Calculated properties

compound; symmetry; case; method; remark; result
orthorhombic zinc nitride fluoride; Pna21, orthorhombic; conduction electrons; HSE06 with spin–orbit coupling; -; "Seebeck coefficient at 300 K (doping 1e+18 per cm³) -372 μV/K; Seebeck coefficient at 300 K (doping 1e+19 per cm³) -184 μV/K; Seebeck coefficient at 300 K (doping 1e+20 per cm³) -55 μV/K"
orthorhombic SrAg2GeS4; I222, orthorhombic; positive charge carriers (holes); HSE06 with spin–orbit coupling; -; "Seebeck coefficient at 300 K (doping 1e+18 per cm³) 392 μV/K; Seebeck coefficient at 300 K (doping 1e+19 per cm³) 203 μV/K; Seebeck coefficient at 300 K (doping 1e+20 per cm³) 64 μV/K"
hexagonal Rh6Sn5B2; P-62m, hexagonal; positive charge carriers (holes); r²SCAN with spin–orbit coupling; The undoped crystal's own electrons and holes change the coefficient by 10 μV/K or more up to 10²¹ per cm³ at 300 K, up to 10²¹ at 600 K and up to 10²¹ at 900 K, and the second set's often at heavier doping and lower temperature too. Those values hang on the overlap, and on giving electrons and holes the same relaxation time. r2SCAN can close a real gap. HSE06 gives these bands no gap; "Seebeck coefficient at 300 K (doping 1e+18 per cm³) 3 μV/K; Seebeck coefficient at 300 K (doping 1e+19 per cm³) 3 μV/K; Seebeck coefficient at 300 K (doping 1e+20 per cm³) 4 μV/K; Seebeck coefficient at 300 K (doping 1e+21 per cm³) 7 μV/K"
monoclinic KTbGeS4; P21, monoclinic; conduction electrons; r²SCAN with spin–orbit coupling; -; "Seebeck coefficient at 300 K (doping 1e+18 per cm³) -601 μV/K; Seebeck coefficient at 300 K (doping 1e+19 per cm³) -404 μV/K; Seebeck coefficient at 300 K (doping 1e+20 per cm³) -215 μV/K; Seebeck coefficient at 300 K (doping 1e+21 per cm³) -62 μV/K"
monoclinic KAsOF4; P21/c, monoclinic; positive charge carriers (holes); HSE06 with spin–orbit coupling; The holes are so heavy that they may hop rather than move in bands, which the calculation assumes; "Seebeck coefficient at 300 K (doping 1e+18 per cm³) 762 μV/K; Seebeck coefficient at 300 K (doping 1e+19 per cm³) 563 μV/K; Seebeck coefficient at 300 K (doping 1e+20 per cm³) 365 μV/K; Seebeck coefficient at 300 K (doping 1e+21 per cm³) 166 μV/K"
Ag2SnSe2S; Cmc21; holes; r²SCAN with spin–orbit coupling; The undoped crystal's own electrons and holes change the coefficient by 10 μV/K or more up to 10¹⁸ per cm³ at 300 K, up to 10¹⁹ at 600 K and up to 10²⁰ at 900 K, and the second set's often at heavier doping and lower temperature too. Those values, of which some even have their sign reversed, hang on the gap, and on giving electrons and holes the same relaxation time. r2SCAN usually makes a gap too narrow. HSE06 gives these bands a gap of 0.80 eV; "Seebeck coefficient at 300 K (doping 1e+18 per cm³) 531 μV/K; Seebeck coefficient at 300 K (doping 1e+19 per cm³) 386 μV/K; Seebeck coefficient at 300 K (doping 1e+20 per cm³) 200 μV/K; Seebeck coefficient at 300 K (doping 1e+21 per cm³) 73 μV/K"
Sr3AlHO4; I4/mcm; electrons; r²SCAN with spin–orbit coupling; -; "Seebeck coefficient at 300 K (doping 1e+18 per cm³) -617 μV/K; Seebeck coefficient at 300 K (doping 1e+19 per cm³) -421 μV/K; Seebeck coefficient at 300 K (doping 1e+20 per cm³) -239 μV/K; Seebeck coefficient at 300 K (doping 1e+21 per cm³) -105 μV/K"
trigonal SrCl2·6H2O; P321, trigonal; conduction electrons; HSE06 with spin–orbit coupling; -; "Seebeck coefficient at 300 K (doping 1e+18 per cm³) -394 μV/K; Seebeck coefficient at 300 K (doping 1e+19 per cm³) -204 μV/K; Seebeck coefficient at 300 K (doping 1e+20 per cm³) -64 μV/K"